formula, space group, case, method, remark, result
rutile stannic oxide, -, "Hg-on-Sn substitution, ground-state configuration in each charge state", DFT-HSE06, not checked against measurements, "relaxation volume ΔV_rel of the +1 charge state, Fermi energy at the valence band edge 1.0 Å³; V_rel (q = +1, EF = CBM) 9.8 Å³"
"ZrO2, tetragonal, S.G. P42/nmc, cation sites 6.25% Ca and 12.5% Nb", -, "zero external stress, random alloy modelled by one Zr26Nb4Ca2O64 SQS", HSE06 on r²SCAN+rVV10 geometries, the same calculation in r2SCAN+rVV10 missed its lab check, energy referenced to the polar Pca21 structure 14.6 meV per formula unit
"bare Ge(111), with adatoms and rest atoms (2×2)", -, "etch step CF3I(g) → CF3 (on 1 Ge) + I (on 1 Ge) (CF3I breaking its C-I bond), lateral cell size: 1.66 nm²", r²SCAN+rVV10, not checked against measurements, activation energy Ea with respect to the adsorbed reactant state 0.53 eV; barrier height relative to the separated reactants 0.10 eV; reverse barrier 2.17 eV
Sn in place of one Mo atom 2.3 Å below the Mo/Si-terminated tetragonal MoSi2(110) surface, -, -, rev-vdW-DF2, -, height of the tin atom over the uppermost atoms of the pristine surface -1.65 Å; off-center displacement of Sn 0.66 Å; minimum Sn–Si interatomic distance 2.75 Å; minimum Sn–Mo interatomic distance 2.80 Å; Bader charge on Sn 0.32 e; maximum displacement of the host atoms 0.81 Å
aqueous [Al(C8H4O4)(H2O)4]⁺, -, "octahedral, singlet, ligand bound by 2 carboxyl O; ligand, in any protonation state: phthalate", ωB97M-V/SMD//B3LYP-D4 with no outer waters, -, orbital energy of the HOMO -9.537 eV; lowest virtual orbital energy εL (possibly a diffuse state) 0.421 eV; solvation energy ΔE_solv in implicit solvent -492.1 kJ mol⁻¹; dipole moment relative to the centre of mass 24.92 D
a shorted capacitor of polar (Pca21) Hf0.5Zr0.5O2 (001) between W(110) electrodes, -, "8 cation planes thick, ordered alloy, bcc W strained to fit the film, single domain, polarization counted from cubic fluorite, with Ga in place of all the outermost cations and 1/2 O removed for each outermost cation at its top interface, at the bottom electrode", PBEsol with a finer k-mesh on r²SCAN+rVV10 geometries, the same calculation in r2SCAN+rVV10 missed its lab check; an interface reacted; includes any change in the interface's bonding, ΔφBn on switching P from pointing toward the electrode to pointing away from it -0.42 eV
entrance-channel complex of the protolysis MoI4(g) + HN(CH3)2(g) → Mo(N(CH3)2)I3(g) + HI(g), -, in the S = 1 spin state, ωB97X-D3(BJ), -, scissile Mo–I bond distance 2.57 Å; Mayer bond order for the molybdenum–iodine bond that undergoes cleavage in the reaction 1.19; scissile H–N bond distance 1.02 Å; Mayer bond order for the hydrogen–nitrogen bond that undergoes cleavage in the reaction 0.94; r(Mo–N) for the bond made in the reaction 2.33 Å; Mayer bond order of the Mo–N bond formed in the reaction 0.39
vitreous InGaZnO4, -, "reaction Zn-O + HBr → Zn-Br + H-O of one molecule with one Zn-O bond, one typical scissile bond of 2.01 Å, first coordination shell of the attacked Zn: 4 O, of the leaving O: 2 Zn, 2 In at 107°, 118° and 127° from the bond", r²SCAN+rVV10, a learned potential made the glass; other bonds change too; the molecule falls apart with no barrier, zero-point vibrational energy correction to the reaction energy (isolated molecule and bare glass as reactants) 0.17 eV
hexagonal tantalum mononitride, "P-6m2, #187", "unsupported 1.3-nm-thick nanosheet with (0001) faces, made, 9-atomic-layer slab, Ta termination on both surfaces, ordered F overlayer adsorbed on the upper one at a coverage of 6.7 atoms/nm²", DFT-r2SCAN, -, separation of atomic planes 1 and 2 from the top after relaxation 1.426 Å; separation of atomic planes 2 and 3 from the top after relaxation 1.451 Å; separation of atomic planes 3 and 4 from the top after relaxation 1.437 Å
subsurface interstitial S under the Si-terminated tetragonal WSi2(112) surface, -, "1.2 S atoms/nm², most stable site 2.15 to 4.3 Å deep", rev-vdW-DF2, "metastable, as a structure with a displaced host atom lies over 1 eV lower", height of the sulfur atom over the uppermost atoms of the pristine surface -4.09 Å; minimum S–Si interatomic distance 2.13 Å; minimum S–W interatomic distance 2.24 Å; Bader charge on S -1.58 e
non-crystalline In-Ga oxide of metal composition In:Ga = 2:1, -, "O atom (neighbours Ga at 1.91 Å (which has 5 O), In at 2.06 Å (6 O), In at 2.14 Å (6 O)), no defects, quench #7, broadening = 1 eV, energy calibrated to expt. ZnO peak", r²SCAN with a full core hole, not checked against measurements; a learned potential made the glass, oxygen K-edge photoabsorption cross section at peak 1 of 4 1.06 Mb; cross section at the 2nd of 4 maxima in the O K-edge NEXAFS 0.76 Mb; photoabsorption cross-section σ at the 3rd of 4 O K-edge peaks 0.70 Mb; maximum cross-section of the 4th of 4 peaks in the O K-edge absorption spectrum 0.70 Mb
gaseous NiH(iPr-amd), -, "name: (N,N'-diisopropylacetamidinato)hydridonickel", G0W0@ωB97X-D3(BJ)//ωB97X-D3(BJ), not checked against measurements, "binding energy of the occupied level numbered 49 from the HOMO, degenerate sets counted once 26.8 eV; binding energy of the occupied level numbered 50 from the HOMO, degenerate sets counted once 29.1 eV"